r2SCAN on HSE06 geometries predicts that N on O's site next to a vacancy of La in hexagonal La2O3 (P-3m1) (charge +1, spin 1/2, on the O site with 4 La at a mean 2.39 Å, about C1 symmetry, nucleus: La with 7 O at 2.35 to 2.68 Å and 1 N at 3.24 Å, 3.24 Å from the atom with the most spin) (remark: the isotropic part lacks core polarization) has a ¹³⁹La Fermi contact hyperfine coupling of -1.10 MHz and a lanthanum-139 axial hyperfine parameter b (with A∥ = a + 2b) of 1.23 MHz. r2SCAN on HSE06 geometries gives the H_i-La_Hf associate in m-HfO2 (charge -1, spin 1/2, about C1 symmetry, nucleus: La with 7 O at 2.24 to 2.48 Å and 1 H at 2.83 Å, part of the defect, 3.51 Å from the atom with the most spin) (remark: hardly checked against measurements for such a metal; this charge is never the stable one; the isotropic part lacks core polarization) a ¹³⁹La Fermi contact hyperfine coupling of -2.00 MHz and a lanthanum-139 axial hyperfine parameter b (with A∥ = a + 2b) of 0.83 MHz.